crystal & space group & case & functional & remark & result \\
\hline
ordered CuGa$_{0.5}$Al$_{0.5}$SeS & No. 5 & Mg$_{Ga}$ & HSE06 & - & charge-state transition level (-/0) referenced to the VBM 0.10 eV; charge-state transition level (-/0) under the CBM 2.07 eV \\
PbIBr & No. 62 & V$_{Br}$ & HSE06 & further charges may be stable & charge-state transition level (-/+) referenced to the VBM 2.44 eV; charge-state transition level (-/+) under the CBM 0.82 eV \\
Ca$_{5}$Bi$_{3}$F & No. 140 & O$_{F}$ & DD-RSH-CAM & - & charge-state transition level (-/0) referenced to the VBM 0.00 eV; charge-state transition level (-/0) under the CBM 0.42 eV \\
M-YNbO$_{4}$ & - & Cl$_{O}$, site 8f at 0.16 0.29 0.66 & HSE06 & further charges may be stable & charge-state transition level (0/+) referenced to the VBM 3.88 eV; charge-state transition level (0/+) under the CBM 1.36 eV; charge-state transition level (-/0) referenced to the VBM 3.99 eV; charge-state transition level (-/0) under the CBM 1.25 eV \\
Si$_{2}$(CN$_{2}$)N$_{2}$ & No. 41 & Ga$_{C}$ & r2SCAN with HSE06 band edges & further charges may be stable & charge-state transition level (-/0) referenced to the VBM 2.15 eV; charge-state transition level (-/0) under the CBM 3.62 eV \\
Ba$_{6}$Te$_{3}$SeS$_{2}$ & No. 12 & F$_{Se}$ & HSE06 & - & charge-state transition level (0/+) referenced to the VBM 2.31 eV; charge-state transition level (0/+) under the CBM 0.04 eV \\
Li4SeO5 & C2/c & Tm on Li's site, site 8f at 0.11 0.17 0.44 & r2SCAN with HSE06 band edges & further charges may be stable; 4f levels left out & charge-state transition level (0/2+) referenced to the VBM 2.48 eV; charge-state transition level (0/2+) under the CBM 2.32 eV \\
half-Heusler TiPtGe & No. 216 & H$_{i}$ & HSE06 & - & charge-state transition level (-/+) referenced to the VBM 0.97 eV; charge-state transition level (-/+) under the CBM 0.66 eV \\
orthorhombic CaBi$_{2}$Ta$_{2}$O$_{9}$ & - & V$_{O}$, site 4a at 0 0.33 0.43 & HSE06 & further charges may be stable & charge-state transition level (+/2+) referenced to the VBM 3.73 eV; charge-state transition level (+/2+) under the CBM 0.52 eV; charge-state transition level (0/+) referenced to the VBM 4.04 eV; charge-state transition level (0/+) under the CBM 0.22 eV \\
wurtzite GaN & P63mc & Li on Ga's site next to interstitial H & HSE06 & - & charge-state transition level (0/+) referenced to the VBM 0.08 eV; charge-state transition level (0/+) under the CBM 3.12 eV; charge-state transition level (-/0) referenced to the VBM 0.55 eV; charge-state transition level (-/0) under the CBM 2.65 eV \\
CsBF4 & Pnma & F vacancy, site 4c at 0.4 0.25 0.84 & r2SCAN with HSE06 band edges & - & charge-state transition level (0/+) referenced to the VBM 6.97 eV; charge-state transition level (0/+) under the CBM 3.07 eV; charge-state transition level (-/0) referenced to the VBM 8.93 eV; charge-state transition level (-/0) under the CBM 1.11 eV \\
2H-WS$_{2}$ & No. 194 & W$_{i}$ & HSE06 & further charges may be stable & charge-state transition level (+/2+) referenced to the VBM 1.00 eV; charge-state transition level (+/2+) under the CBM 0.66 eV; charge-state transition level (0/+) referenced to the VBM 1.26 eV; charge-state transition level (0/+) under the CBM 0.40 eV \\
Hf3ZrS8 & R-3m & S vacancy, site 18h at 0.17 0.83 0.09 & r2SCAN+rVV10 with HSE06 band edges & further charges may be stable & charge-state transition level (+/2+) referenced to the VBM 1.62 eV; charge-state transition level (+/2+) under the CBM 0.09 eV; charge-state transition level (0/+) referenced to the VBM 1.68 eV; charge-state transition level (0/+) under the CBM 0.02 eV \\
θ-Al$_{2}$O$_{3}$ & No. 12 & Hf$_{Al}$–V$_{Al}$ & r2SCAN & - & charge-state transition level (0/+) referenced to the VBM 0.19 eV; charge-state transition level (-/0) referenced to the VBM 0.76 eV; charge-state transition level (2-/-) referenced to the VBM 1.11 eV \\
ordered Mg$_{0.5}$Hg$_{0.5}$O & No. 166 & N$_{O}$ & r2SCAN with HSE06 band edges & - & charge-state transition level (0/+) referenced to the VBM 1.13 eV; charge-state transition level (0/+) under the CBM 2.08 eV; charge-state transition level (-/0) referenced to the VBM 2.40 eV; charge-state transition level (-/0) under the CBM 0.81 eV \\
Ra$_{2}$B$_{5}$O$_{9}$I & No. 34 & O$_{i}$ & HSE06 & - & charge-state transition level (2-/0) referenced to the VBM 2.56 eV; charge-state transition level (2-/0) under the CBM 2.78 eV \\
rutile SnO$_{2}$ & No. 136 & N$_{O}$–Ta$_{Sn}$ & HSE06 & - & charge-state transition level (0/+) referenced to the VBM 1.54 eV; charge-state transition level (0/+) under the CBM 1.30 eV \\
β-Ge$_{3}$N$_{4}$ & - & Ge$_{i}$ & DD-RSH-CAM & further charges may be stable & charge-state transition level (0/+) referenced to the VBM 4.26 eV; charge-state transition level (0/+) under the CBM 0.17 eV \\
Ba$_{2}$Ca(BO$_{3}$)$_{2}$ & No. 12 & Li$_{Ca}$ & r2SCAN with HSE06 band edges & further charges may be stable & charge-state transition level (-/0) referenced to the VBM 1.34 eV; charge-state transition level (-/0) under the CBM 4.56 eV \\
SrSnO$_{3}$ & No. 63 & Li$_{Sr}$ & r2SCAN with HSE06 band edges & further charges may be stable & charge-state transition level (-/0) referenced to the VBM 1.11 eV; charge-state transition level (-/0) under the CBM 3.02 eV \\
Rb$_{2}$TbScTe$_{4}$ & No. 10 & Zr$_{Sc}$ & HSE06 & 4f levels left out & charge-state transition level (0/+) referenced to the VBM 1.14 eV; charge-state transition level (0/+) under the CBM 0.57 eV \\
La$_{2}$CuGaSe$_{5}$ & No. 36 & V$_{La}$, site 4a at 0 0.13 0.38 & HSE06 & - & charge-state transition level (3-/2-) referenced to the VBM 0.58 eV; charge-state transition level (3-/2-) under the CBM 0.82 eV \\
CaMgSi$_{2}$O$_{6}$ diopside & - & V$_{Si}$ & HSE06 & - & charge-state transition level (2-/-) referenced to the VBM 3.99 eV; charge-state transition level (2-/-) under the CBM 3.02 eV; charge-state transition level (3-/2-) referenced to the VBM 4.03 eV; charge-state transition level (3-/2-) under the CBM 2.98 eV; charge-state transition level (4-/3-) referenced to the VBM 4.56 eV; charge-state transition level (4-/3-) under the CBM 2.45 eV \\
MgHg2S3 & Cmc21 & Hg on S's site, site 8b at 0.16 0.33 0.88 & r2SCAN+rVV10 with HSE06 band edges & further charges may be stable & charge-state transition level (0/2+) referenced to the VBM 1.53 eV; charge-state transition level (0/2+) under the CBM 0.22 eV \\
SrCaMgSbAs & No. 36 & O$_{Sb}$ & HSE06 & - & charge-state transition level (0/+) referenced to the VBM 1.27 eV; charge-state transition level (0/+) under the CBM 0.29 eV; charge-state transition level (-/0) referenced to the VBM 1.48 eV; charge-state transition level (-/0) under the CBM 0.08 eV \\
monoclinic ZrO$_{2}$ & - & Y$_{Zr}$–V$_{O}$ & PBE0 & at or just beyond a band edge in HSE06 & charge-state transition level (2-/-) referenced to the VBM 5.65 eV; charge-state transition level (2-/-) under the CBM 0.32 eV \\
ZnGa$_{4}$As$_{4}$S & No. 160 & Mg$_{Ga}$, site 3a at 0 0 0.4 & HSE06 & - & charge-state transition level (-/0) referenced to the VBM 0.04 eV; charge-state transition level (-/0) under the CBM 1.39 eV \\
TeO$_{2}$ & No. 43 & O$_{i}$ & r2SCAN with HSE06 band edges & further charges may be stable & charge-state transition level (2-/0) referenced to the VBM 2.23 eV; charge-state transition level (2-/0) under the CBM 2.17 eV \\
α-PbO2-type GeO$_{2}$ & - & N$_{O}$ & r2SCAN with HSE06 band edges & - & charge-state transition level (2+/3+) referenced to the VBM 0.25 eV; charge-state transition level (2+/3+) under the CBM 3.73 eV; charge-state transition level (+/2+) referenced to the VBM 1.02 eV; charge-state transition level (+/2+) under the CBM 2.96 eV; charge-state transition level (0/+) referenced to the VBM 1.04 eV; charge-state transition level (0/+) under the CBM 2.93 eV \\
Ba$_{2}$MgGa$_{2}$P$_{4}$ & No. 12 & La$_{Ba}$ & HSE06 & - & charge-state transition level (0/+) referenced to the VBM 0.90 eV; charge-state transition level (0/+) under the CBM 0.01 eV \\
NaPr(SeO$_{4}$)$_{2}$ & No. 2 & V$_{O}$, site 2i at 0.44 0.41 0.18 & r2SCAN with HSE06 band edges & further charges may be stable; 4f levels left out & charge-state transition level (0/+) referenced to the VBM 1.37 eV; charge-state transition level (0/+) under the CBM 4.41 eV \\
TmOI & No. 129 & I$_{i}$ & HSE06 & further charges may be stable; 4f levels left out & charge-state transition level (-/+) referenced to the VBM 2.68 eV; charge-state transition level (-/+) under the CBM 1.59 eV \\